Within DFT-r2SCAN, an O atom (bonded to 2 In and 1 Ga; 3.22 Å from the defect) at an O vacancy (charge 0; the missing O was bonded to 2 In and 1 Zn; nearest metals Zn at 1.6 Å, In at 1.9 Å, In at 1.9 Å, Ga at 3.3 Å and Zn at 3.6 Å) in a-InGaZnO₄ cooled at a rate of 3 × 10¹² K/s (remark: not checked against measurements; a learned potential made the glass; with the core hole its sign may differ) is found to have an initial-state contribution to the O 1s binding energy shift from the average over O atoms in the defect-free film of 0.05 eV and an initial-state ΔBE(O 1s) vs. the same atom without the defect of 0.02 eV.
An O atom (bonded to 4 In; 3.78 Å from the defect) at an O vacancy (charge +2; the missing O was bonded to 2 In and 1 Ga; nearest metals In at 2.1 Å, Ga at 2.4 Å, In at 2.8 Å, In at 3.1 Å and In at 3.5 Å) in amorphous oxide of In and Ga in the atomic ratio 3:1 was studied in DFT-r2SCAN (remark: not checked against measurements; a learned potential made the glass; includes a lasting rearrangement of the glass; without the cell's charged background, about 0.2 eV higher per unit of positive charge; with the core hole its sign may differ), where its initial-state contribution to the O 1s binding energy shift from the average over O atoms in the defect-free film equals 0.04 eV and its initial-state ΔBE(O 1s) vs. the same atom without the defect equals -0.48 eV.